Compound; Space group; Case; Method; Remark; Longitudinal speed of sound in a polycrystal [km/s]; Transverse speed of sound in a polycrystal [km/s]; Elastic Debye temperature [K]; measured
Rb2MnBr2Cl2; I4/mmm; 1 + 1 superlattice; r²SCAN; not the ground state; 3.165; 1.675; 176.9; -
rock-salt ZnO; Fm-3m; -; rigid-ion Morse (force field); -; 6.784; 3.912; 620.4; "ZnO (P63mc): longitudinal speed of sound 6350 m/s, transverse speed of sound 2.84 km/s (293 K); ZnO (wurtzite, P63mc): Debye temperature 416 K (calorimetric, low-temperature limit)"
FeCoRuGe; R-3m; 2 + 2 superlattice; PBEsol; -; 5.572; 2.466; 359.9; -
CaF2-type PtAl2; -; -; SevenNet-l3i5 (machine-learned potential); -; 4.291; 1.211; 158.4; -